Calculations on a slab model of the (111) surface of Ir (about 11 Å thick) with PW91 yield a density of states within about 0.2 eV of the Fermi energy of 1.131 states/eV per atom.

Calculations on TiMoC [#156] with RPBE yield a density of states within about 0.2 eV of the Fermi energy of 0.610 states/eV per atom and a mean Fermi velocity ⟨v<sub>F</sub>⟩ of 1.966 10⁵ m/s.

Calculations on a Li<sub>2</sub>PtGa(110) slab [#216] (6.3 Å film) with DFT (PBEsol) yield a density of states within about 0.2 eV of the Fermi energy of 0.427 states/eV per atom.

Calculations on Ge<sub>2</sub>SiC [#160] with DFT-LDA yield a density of states within about 0.2 eV of the Fermi energy of 0.143 states/eV per atom and a mean Fermi velocity ⟨v<sub>F</sub>⟩ of 4.462 10⁵ m/s.

With DFT-LDA, we obtain for an ultrathin sheet of ZrTe<sub>2</sub> [#164] (1 layer) a density of states within about 0.2 eV of the Fermi energy of 0.328 states/eV per atom.

With WC, we obtain for an ordered MoAs<sub>0.5</sub>P<sub>0.5</sub>(100) slab [#31] (6.5 Å film) a density of states within about 0.2 eV of the Fermi energy of 0.765 states/eV per atom.

Calculations on V<sub>2</sub>MnFe [#123] with DFT-LDA yield a density of states within about 0.2 eV of the Fermi energy of 1.051 states/eV per atom, a mean Fermi velocity ⟨v<sub>F</sub>⟩ of 2.354 10⁵ m/s, a spin polarisation of the electronic states near the Fermi level of 33.08 % and a maximum local spin moment of 0.476 Bohr magnetons.

With DFT-LDA, we obtain for the (010) surface of TiSi [Cmmm] (10.2 Å film) a density of states within about 0.2 eV of the Fermi energy of 0.725 states/eV per atom.

With DFT-LDA, we obtain for a (10-10)-oriented surface of breithauptite (NiSb) [#194] (6.9 Å film) a density of states within about 0.2 eV of the Fermi energy of 0.834 states/eV per atom.

Calculations on a hexagonal VSi<sub>2</sub>(0001) slab (10.5 Å film) with DFT (PBEsol) yield a density of states within about 0.2 eV of the Fermi energy of 0.663 states/eV per atom, a spin polarisation of the electronic states near the Fermi level of -6.42 % and a maximum local spin moment of 0.877 Bohr magnetons.

Calculations on TaS<sub>2</sub> [#166] with PBE+D3(BJ) yield a density of states within about 0.2 eV of the Fermi energy of 0.471 states/eV per atom and a mean Fermi velocity ⟨v<sub>F</sub>⟩ of 5.488 10⁵ m/s.

With DFT (PBEsol), we obtain for a TiW(100) slab [#65] (4.7 Å film) a density of states within about 0.2 eV of the Fermi energy of 1.070 states/eV per atom.

With DFT (PBEsol), we obtain for a CuIn<sub>2</sub>(010) slab [#12] (3.5 Å film) (remark: doubtful) a density of states within about 0.2 eV of the Fermi energy of 0.632 states/eV per atom.

With DFT (PBEsol), we obtain for CrCoCu [#44] a density of states within about 0.2 eV of the Fermi energy of 0.941 states/eV per atom and a mean Fermi velocity ⟨v<sub>F</sub>⟩ of 2.497 10⁵ m/s.

With DFT (PBEsol), we obtain for the (010) surface of WMo3 [Cmmm] (4.4 Å film) (remark: doubtful) a density of states within about 0.2 eV of the Fermi energy of 1.058 states/eV per atom.

Calculations on a slab model of the (110) surface of Fe<sub>3</sub>Ni<sub>2</sub> (about 8 Å thick ({321} on the underlying cubic axes)) with DFT-LDA yield a density of states within about 0.2 eV of the Fermi energy of 1.207 states/eV per atom, a spin polarisation of the electronic states near the Fermi level of -52.66 % and a maximum local spin moment of 2.649 Bohr magnetons.

Calculations on Nb2AsP [Imm2] with DFT-LDA yield a density of states within about 0.2 eV of the Fermi energy of 0.171 states/eV per atom.

Calculations on the (11-20) surface of TiMoN2 [P-6m2] (4.3 Å film) with DFT (PBE) yield a density of states within about 0.2 eV of the Fermi energy of 0.688 states/eV per atom.

Calculations on the (0001) surface of InCu3O2 [R-3m] (9.7 Å film) with DFT (PBEsol) yield a density of states within about 0.2 eV of the Fermi energy of 0.054 states/eV per atom.

With DFT-LDA, we obtain for a slab model of the (100) surface of ordered PtGe<sub>0.5</sub>Si<sub>0.5</sub> (about 8 Å thick ({110} on the underlying tetragonal axes)) a density of states within about 0.2 eV of the Fermi energy of 0.293 states/eV per atom.

With DFT (PBE), we obtain for a Pd<sub>4</sub>ZnAl(100) slab [#31] (8.1 Å film) a density of states within about 0.2 eV of the Fermi energy of 0.377 states/eV per atom.

With DFT (PBE), we obtain for a (001) film of Ta2NbSi6 (about 13 Å thick ({0001} on the underlying hexagonal axes), with Mo for the outermost Ta) a density of states within about 0.2 eV of the Fermi energy of 0.482 states/eV per atom.

Calculations on a LiAg(10-10) slab [#194] (7.6 Å film) with PW91 yield a density of states within about 0.2 eV of the Fermi energy of 0.296 states/eV per atom.

Calculations on a CoNi<sub>2</sub>Si<sub>6</sub>(100) slab [#139] (5.7 Å film) with DFT (PBEsol) yield a density of states within about 0.2 eV of the Fermi energy of 0.504 states/eV per atom.

With r2SCAN meta-GGA, we obtain for the (100) surface of RuPdGeSi [P21] (14.4 Å film) a density of states within about 0.2 eV of the Fermi energy of 0.280 states/eV per atom.

With DFT (PBE), we obtain for the (11-20) surface of YTe [P63/mmc] (10.6 Å film) a density of states within about 0.2 eV of the Fermi energy of 0.791 states/eV per atom.

With AM05, we obtain for a slab model of the (11-20) surface of PtCu (about 10 Å thick ({110} on the underlying cubic axes), with Ag for the outermost Cu) a density of states within about 0.2 eV of the Fermi energy of 0.539 states/eV per atom.

With optB86b-vdW, we obtain for alpha-SnO [#129] a density of states within about 0.2 eV of the Fermi energy of 0.031 states/eV per atom.

With r2SCAN meta-GGA, we obtain for a BiCu(11-20) slab [#194] (4.4 Å film) a density of states within about 0.2 eV of the Fermi energy of 0.330 states/eV per atom.

With r2SCAN meta-GGA, we obtain for CuPt-ordered InAs<sub>0.5</sub>Sb<sub>0.5</sub> (remark: doubtful) a density of states within about 0.2 eV of the Fermi energy of 0.016 states/eV per atom.

With PBE+D2, we obtain for CaFeCoP<sub>2</sub> [#119] a density of states within about 0.2 eV of the Fermi energy of 0.525 states/eV per atom.

Calculations on cubic Heusler Mn<sub>3</sub>Ga with DFT (PBEsol) (remark: not the ground state) yield a density of states within about 0.2 eV of the Fermi energy of 1.329 states/eV per atom, a mean Fermi velocity ⟨v<sub>F</sub>⟩ of 1.531 10⁵ m/s, a spin polarisation of the electronic states near the Fermi level of 29.64 % and a maximum local spin moment of 1.150 Bohr magnetons. Experiment gives Mn3Ga (D0_22, I4/mmm) an ordered moment of 3.29 μB (for Mn, 2b site, total magnitude, tilted 21 deg from c-axis, neutron diffraction).